{"formula": "VO2 (vanadium dioxide)", "sg": "Pbcn", "case": "double counting: fixed, kelvin: 300", "xc": "PBEsol+DMFT at 300 K with a fixed double counting, paramagnetic", "DMFT gap in the paramagnetic phase [eV]": 0.0, "m*/m_band (DMFT)": 2.5, "linear specific-heat coefficient γ (DMFT, per f.u.) [mJ/(mol K²)]": 21.1, "DMFT long-time local moment along one axis in the paramagnetic state, maximum over sites [Bohr magnetons]": 0.6, "maximum DMFT instantaneous local moment √⟨m_z²⟩ [Bohr magnetons]": 1.62, "measured": "VO2 (P21/c): band gap 0.7 eV (300 K)"}